DFT results

PdNi3Sn4 (Pm) was studied in LDA, where its density of states within about 0.2 eV of the Fermi level equals 0.278 states/eV per atom. Within r2SCAN, alpha-Sn (No. 227) (under an applied pressure of 2 GPa) is found to have a density of states within about 0.2 eV of the Fermi level of 0.020 states/eV per atom. Within PBE, ScMoGa2 (No. 25) is found to have a density of states within about 0.2 eV of the Fermi level of 0.730 states/eV per atom and a mean Fermi velocity of 3.016 10⁵ m/s. Li2ZnTaO4 (No. 187) was studied in WC, where its density of states within about 0.2 eV of the Fermi level equals 0.079 states/eV per atom.